Calculated properties

With DFT (PBEsol), we obtain for ordered Ge0.5Si0.5O2 [Cmmm, #65] (-1.2% uniaxial strain along [001]) a unit cell dimension a of 6.089 Å, a lattice parameter b of 6.150 Å, a c-axis lattice parameter of 2.752 Å, a mass density of 5.309 g/cm3, an avg. NN distance r_NN of 1.805 Å and a distance from germanium to the closest atom in its first coordination shell of 1.850 Å.
Calculations on AgAlSSe [R3m, #160] (+1.5% biaxial strain in the (0001) plane) with revPBE+D3(BJ) yield an atomic volume of 22.9 Å³/atom.
Calculations on zinc-blende GaBi [F-43m] (at 2 GPa) with DFT-LDA yield an atomic volume of 30.1 Å³/atom.
With HSEsol, we obtain for Ga3Se5TeTl3 [Cm, #8] a theoretical electronic band gap of 0.45 eV.
Calculations on InNa7O4 [Cmmm, #65] with DFT (PBE) yield an atomic volume of 17.9 Å³/atom.
With rev-vdW-DF2, we obtain for strontium diazenide [I4/mmm, #139] an atomic volume of 15.3 Å³/atom.
Calculations on ordered In0.5Al0.5Sb [Amm2, #38] (+4.5% shear strain between [100] and [010]) with WC yield a density of electronic states g(E) within roughly 0.2 eV on either side of the Fermi level of 0.456 states/eV per atom.
Calculations on COPbSn [P3m1, #156] with DFT (PBE) (remark: doubtful: it includes the strain energy of another functional's geometry) yield a ΔE_f of 0.17 eV atom⁻¹.
With WC, we obtain for BaLaFe2O6 [Fm-3m] (-3% uniaxial strain along [111]) a density of electronic states g(E) within roughly 0.2 eV on either side of the Fermi level of 0.316 states/eV per atom, a spin polarization near the Fermi level of -43.33 % and a maximum spin magnetic moment on a single atom of 2.838 μ_B.
Calculations on CrN6NbTi4 [P-3m1, #164] with hybrid DFT (HSE06) yield a net magnetization of 0.16 μB/atom.
Calculations on Cu3Rh [Cmmm, #65] with PET-OMat-S (machine-learned potential) yield a ΔE_f of 0.03 eV atom⁻¹.
Calculations on Mo3Ir [Pm-3n] (+0.75% biaxial strain in the (110) plane) with DFT (PBEsol) yield an atomic volume of 15.2 Å³/atom.